| crystal | case | method | remark | result |
|---|---|---|---|---|
| breaking of the Si–N bond by two molecules of aqueous HF in a Si(NH₂)F₂-NHSiH₃ cluster representing silicon nitride | 3 further explicit waters, etchant at 1 mol/L, its parts already together, associative path | PBE0-D3(BJ)/SMD//B3LYP-D4 | this method missed its lab check; in ωB97M-V/SMD it lies below a neighboring minimum, so is no barrier from that side | relative free energy of TS3 (2 H transfers, 25 °C, isolated reactants = 0) -43.5 kJ mol⁻¹ |
| reaction in which Br₂ in water oxidizes the zinc–sulfur bond of the ZnS model cluster Zn(OH)(H₂O)₂-SH | 3 further explicit waters, etchant at 1 mol/L, multistep oxidation | r2SCAN-D4/SMD//B3LYP-D4 | this method missed its lab check; the vibrations don't confirm a saddle; includes the metal's uptake of water; the metal may hold too few waters | Gibbs free energy of TS3 (Zn-Br bond formation) relative to the separated reactants at 25 °C -137.6 kJ mol⁻¹ |
| the aqueous cleavage of the Ge-H bond of GeH3-H by OH⁻ with N(CH3)4⁺ | 3 further explicit waters, etchant at 1 mol/L, its parts already together, associative path | r2SCAN-D4/SMD//B3LYP-D4 | this method missed its lab check; a structure keeps a stray imaginary mode | free energy of the H-transfer transition state TS3 relative to the isolated reactants at 25 °C 96.9 kJ mol⁻¹ |
| the aqueous cleavage of the Si-P bond of SiF3-PH2 (a cluster model of phosphorus-doped silicon) by OH⁻ | 3 further explicit waters, etchant at 1 mol/L, associative path | LC-ωPBE-D3(BJ)/SMD//B3LYP-D4 | this method missed its lab check; in ωB97M-V/SMD it lies below a neighboring minimum, so is no barrier from that side | free energy of the H-transfer transition state TS3 relative to the isolated reactants at 25 °C -29.8 kJ mol⁻¹ |
| the aqueous cleavage of the Si-O bond of SiF3-OSi(OH)3 (a cluster model of SiO2) by H3PO4 with H3O⁺ | 3 further explicit waters, etchant at 1 mol/L, its parts already together, associative path | ωB97M-V/C-PCM//B3LYP-D4 | this method missed its lab check; in ωB97M-V/SMD it lies below a neighboring minimum, so is no barrier from that side; a structure keeps a stray imaginary mode; the vibrations don't confirm a saddle | free energy of the H-transfer transition state TS3 relative to the isolated reactants at 25 °C 56.4 kJ mol⁻¹ |
| attack by the O atom of aqueous NH₂OH on In₂O₃ (modeled by the In(OH)₂(H₂O)-OIn(OH)₂(H₂O) cluster) with rupture of the In–O bond | 3 further explicit waters, etchant at 1 mol/L, a path on which the metal first binds the new group | PBE0-D3(BJ)/SMD//B3LYP-D4 | this method missed its lab check; in ωB97M-V/SMD it lies below a neighboring minimum, so is no barrier from that side; includes the metal's uptake of water; the metal may hold too few waters; forms with a further bridge, which can be much lower, were left out | free energy of the third transition state (In-O bond breaking) with respect to the isolated reactants at 25 °C -20.9 kJ mol⁻¹ |
| HF attack with H₃O⁺ on the Ge-Ge bond of GeH(GeH₃)(OH)-GeH₃ in aqueous solution (germanium cluster model) | 3 further explicit waters, etchant at 1 mol/L, its parts already together, associative path | LC-ωPBE-D3(BJ)/SMD//B3LYP-D4 | this method missed its lab check; in ωB97M-V/SMD it lies below a neighboring minimum, so is no barrier from that side | free energy of the H-transfer transition state TS3 relative to the isolated reactants at 25 °C 154.8 kJ mol⁻¹ |
| aqueous cleavage of the Si-H bond of SiH-H on an edge of a ten-atom cage cut from silicon and capped with H, as on a (100) face (a cluster model of silicon) by OH⁻ with N(CH3)4⁺ | 3 further explicit waters, etchant at 1 mol/L, its parts already together, associative path | ωB97M-V/SMD//B3LYP-D4 | this method missed its lab check; in ωB97M-V/SMD it lies below a neighboring minimum, so is no barrier from that side | free energy of the H-transfer transition state TS3 relative to the isolated reactants at 25 °C 41.9 kJ mol⁻¹ |
| solution-phase oxidation by HO₂⁻ of the In–P linkage in In(OH)₂(H₂O)–PH₂ (a cluster mimicking InP, with water as solvent) | 3 further explicit waters, etchant at 1 mol/L, multistep oxidation | LC-ωPBE-D3(BJ)/SMD//B3LYP-D4 | this method missed its lab check; includes the metal's uptake of water; the metal may hold too few waters | G(TS3, In-P breaking + H transfer) − G(separated reactants) at 25 °C -320.4 kJ mol⁻¹ |
| the aqueous oxidation of the Ge-Si bond of Ge(OH)3-SiH3 (a cluster model of SiGe) by peracetic acid with HF | 3 further explicit waters, etchant at 1 mol/L, its parts already together, multistep oxidation | r2SCAN-D4/SMD//B3LYP-D4 | this method missed its lab check; in ωB97M-V/SMD it lies below a neighboring minimum, so is no barrier from that side | free energy of the H-transfer transition state TS3 relative to the isolated reactants at 25 °C 33.3 kJ mol⁻¹; relative free energy of the H-transfer TS6 with respect to the isolated reactants at 25 °C -11.0 kJ mol⁻¹ |
| H₃PO₄-mediated Si–O bond scission in aqueous SiF₃-OZr(OH)₃ (a molecular model of zirconium silicate) | 3 further explicit waters, etchant at 1 mol/L, associative path | ωB97M-V/C-PCM//B3LYP-D4 | this method missed its lab check; no saddle was found, so a constrained structure stands in for it; includes the metal's uptake of water; the metal may hold too few waters; forms with a further bridge, which can be much lower, were left out | free energy of the third transition state (Si-O bond breaking) with respect to the isolated reactants at 25 °C -17.3 kJ mol⁻¹ |
| W-N bond breaking by aqueous H₃PO₄ etchant on surface-oxidized W nitride (surface cluster model WO₂(OH)-NHWO₂OH) | 3 further explicit waters, etchant at 1 mol/L, a path on which the metal first binds the new group | PBE0-D3(BJ)/SMD//B3LYP-D4 | this method missed its lab check; the vibrations don't confirm a saddle; includes the metal's uptake of water; the metal may hold too few waters; forms with a further bridge, which can be much lower, were left out | free energy of the third transition state (W-N bond breaking) with respect to the isolated reactants at 25 °C -23.2 kJ mol⁻¹ |
| Si-N bond-breaking reaction in wet etching of silicon nitride by aqueous F⁻ (cluster model Si(OH)₃-NHSiH₃) | 6 further explicit waters, etchant at 1 mol/L, associative path | PBE0-D3(BJ)/SMD//B3LYP-D4 | this method missed its lab check; in ωB97M-V/SMD it lies below a neighboring minimum, so is no barrier from that side | free energy of the H-transfer transition state TS3 relative to the isolated reactants at 25 °C 36.6 kJ mol⁻¹; free energy of the Si–N bond-breaking transition state TS4 relative to the isolated reactants at 25 °C 29.6 kJ mol⁻¹ |
| Si nitride Si-N bond cleavage by HF₂⁻ (Si(NHSiH₃)(OH)₂-NHSiH₃ cluster, aqueous phase) | 3 further explicit waters, etchant at 1 mol/L, associative path | PBE0-D3(BJ)/SMD//B3LYP-D4 | this method missed its lab check | free energy of the third transition state (Si-N bond breaking) with respect to the isolated reactants at 25 °C 15.6 kJ mol⁻¹ |
| hydrolytic cleavage of the silicon–oxygen bond of the SiO₂ model compound Si(OH)F₂-OSiH₃ by H2O in an aqueous medium | 1 further explicit water, in pure water, associative path | PBE0-D3(BJ)/SMD//B3LYP-D4 | this method missed its lab check; in ωB97M-V/SMD it lies below a neighboring minimum, so is no barrier from that side | free energy of the H-transfer transition state TS3 relative to the isolated reactants at 25 °C 54.2 kJ mol⁻¹; free energy of the Si–O bond-breaking transition state TS4 relative to the isolated reactants at 25 °C 41.6 kJ mol⁻¹ |
| aqueous Si–N bond cleavage in Si(NHSiH₃)(OH)₂-NHSiH₃ (Si3N4 cluster model) by H2O with the assistance of NH₃ | 3 further explicit waters, etchant at 1 mol/L, associative path | LC-ωPBE-D3(BJ)/SMD//B3LYP-D4 | this method missed its lab check; in ωB97M-V/SMD it lies below a neighboring minimum, so is no barrier from that side | free energy of the third transition state (Si-N bond breaking) with respect to the isolated reactants at 25 °C 37.1 kJ mol⁻¹ |
| aqueous-phase scission of the silicon–germanium bond in Si(GeH₃)(OH)₂-GeH₃ (a molecular model for SiGe) by HF | 2 further explicit waters, etchant at 1 mol/L, associative path | LC-ωPBE-D3(BJ)/SMD//B3LYP-D4 | this method missed its lab check; in ωB97M-V/SMD it lies below a neighboring minimum, so is no barrier from that side | relative free energy of TS3 (2 H transfers, 25 °C, isolated reactants = 0) 65.7 kJ mol⁻¹ |
| the aqueous cleavage of the Si-O bond of Si(OH)2-O in the ring Si(OH)2O(SiH2O) (a cluster model of strained SiO2) by water | 3 further explicit waters, in pure water, associative path | ωB97M-V/SMD//B3LYP-D4 | this method missed its lab check; no saddle was found, so a constrained structure stands in for it | free energy of the third transition state (Si-O bond breaking) with respect to the isolated reactants at 25 °C 30.6 kJ mol⁻¹ |
| the aqueous cleavage of the Si-N bond of SiF3-NHSiH3 (a cluster model of silicon nitride) by acid hydrolysis with H3O⁺ | 3 further explicit waters, etchant at 1 mol/L, associative path | PBE0-D3(BJ)/SMD//B3LYP-D4 | this method missed its lab check; no saddle was found, so a constrained structure stands in for it | free energy of the third transition state (Si-N bond breaking) with respect to the isolated reactants at 25 °C 31.4 kJ mol⁻¹ |
| the aqueous cleavage of the In-O bond of InF2(H2O)-OIn(OH)2(H2O) (a cluster model of In2O3) by H2O2 (keeping its O-O bond) | 3 further explicit waters, etchant at 1 mol/L, a path on which the metal first binds the new group | ωB97M-V/SMD//B3LYP-D4 | this method missed its lab check; a structure keeps a stray imaginary mode; includes the metal's uptake of water; the metal may hold too few waters; forms with a further bridge, which can be much lower, were left out | free energy of the third transition state (In-O bond breaking) with respect to the isolated reactants at 25 °C -24.2 kJ mol⁻¹ |
| aqueous-phase scission of the silicon–oxygen bond in SiF₃-OSiH₃ (a molecular model for SiO₂) by H₃PO₄ | 4 further explicit waters, etchant at 1 mol/L, associative path | ωB97M-V/C-PCM//B3LYP-D4 | this method missed its lab check; in ωB97M-V/SMD it lies below a neighboring minimum, so is no barrier from that side | free energy of the H-transfer transition state TS3 relative to the isolated reactants at 25 °C 22.9 kJ mol⁻¹ |
| the aqueous cleavage of the Ga-Sb bond of Ga(OH)2(H2O)-SbH2 (a cluster model of GaSb) by H3PO4 | 3 further explicit waters, etchant at 1 mol/L, a path on which the metal first binds the new group | ωB97M-V/SMD//B3LYP-D4 | this method missed its lab check; in ωB97M-V/SMD it lies below a neighboring minimum, so is no barrier from that side; the vibrations don't confirm a saddle; includes the metal's uptake of water; the metal may hold too few waters | free energy of the third transition state (Ga-Sb bond breaking) with respect to the isolated reactants at 25 °C 12.2 kJ mol⁻¹ |
| H₃PO₄-aided breaking of the Si-Si bond by H2O under aqueous conditions in silicon modeled as the cluster SiH₂F-SiH₃ | 3 further explicit waters, etchant at 1 mol/L, associative path | ωB97M-V/C-PCM//B3LYP-D4 | this method missed its lab check; in ωB97M-V/SMD it lies below a neighboring minimum, so is no barrier from that side | relative free energy of TS3 (2 H transfers, 25 °C, isolated reactants = 0) 96.9 kJ mol⁻¹ |
| HF/HCl attack on the Si–O bond of Si(NH₂)₃–OSiH₃ (SiON cluster model) in water | 3 further explicit waters, etchant at 1 mol/L, its parts already together, associative path | ωB97M-V/SMD//B3LYP-D4 | this method missed its lab check; in ωB97M-V/SMD it lies below a neighboring minimum, so is no barrier from that side | free energy of the H-transfer transition state TS3 relative to the isolated reactants at 25 °C -84.0 kJ mol⁻¹; Gibbs free energy at 25 °C of the fifth transition structure (breaking Si–O bond) referenced to the infinitely separated reactants -74.8 kJ mol⁻¹ |
| attack of HF₂⁻(aq) that breaks the Y–O bond of Y(OH)₂(H₂O)-OSi(OH)₃ (a cluster representing yttrium silicate) | 3 further explicit waters, etchant at 1 mol/L, a path on which the metal first binds the new group | PBE0-D3(BJ)/SMD//B3LYP-D4 | this method missed its lab check; includes the metal's uptake of water; the metal may hold too few waters; forms with a further bridge, which can be much lower, were left out | free energy of the third transition state (Y-O bond breaking) with respect to the isolated reactants at 25 °C -66.8 kJ mol⁻¹ |
| the aqueous cleavage of the Si-Sb bond of SiF3-SbH2 (a cluster model of antimony-doped silicon) by OH⁻ | 3 further explicit waters, etchant at 1 mol/L, associative path | PBE0-D3(BJ)/SMD//B3LYP-D4 | this method missed its lab check; in ωB97M-V/SMD it lies below a neighboring minimum, so is no barrier from that side | free energy of the H-transfer transition state TS3 relative to the isolated reactants at 25 °C -43.5 kJ mol⁻¹ |
| HF-induced Ge-Ge bond breaking in Ge(GeH₃)(OH)₂-GeH₃ (a germanium cluster model) in water | 6 further explicit waters, etchant at 1 mol/L, associative path | PBE0-D3(BJ)/SMD//B3LYP-D4 | this method missed its lab check; in ωB97M-V/SMD it lies below a neighboring minimum, so is no barrier from that side | free energy of the H-transfer transition state TS3 relative to the isolated reactants at 25 °C 113.7 kJ mol⁻¹ |
| cleavage of the Ti-O bond in Ti(OH)₃-OSi(OH)₃ (a model cluster for Ti silicate) by aqueous HCl | 3 further explicit waters, etchant at 1 mol/L, its parts already together, a path on which the metal first binds the new group | LC-ωPBE-D3(BJ)/SMD//B3LYP-D4 | this method missed its lab check; the vibrations don't confirm a saddle; includes the metal's uptake of water; the metal may hold too few waters; forms with a further bridge, which can be much lower, were left out | free energy of the third transition state (Ti-O bond breaking) with respect to the isolated reactants at 25 °C -1.1 kJ mol⁻¹ |